Simulation summary

Compound, Case, Method, Remark, ²H quadrupolar coupling constant (C_Q) [MHz], Quadrupole asymmetry parameter η
amorphous InGaZnO4 of low density (4.75 g/cm³), "H atom (neighbours Ga at 1.59 Å (which has 3 O), Ga at 2.18 Å (4 O), In at 2.37 Å (5 O); nearest O at 2.50 and 2.73 Å) at an O vacancy holding one H (charge -1; as H on metal; the missing O was bonded to 1 In, 2 Ga and 1 Zn; nearest metals Ga at 1.9 Å, Ga at 2.2 Å, In at 2.3 Å, Ga at 2.9 Å and Zn at 3.0 Å)", LAK on r2SCAN geometries, "such values missed their lab check, which had only other elements; a learned potential made the glass; metals trap two of the electrons, and in HSE06 such forms are almost never as stable as charge +1", 0.079, 0.23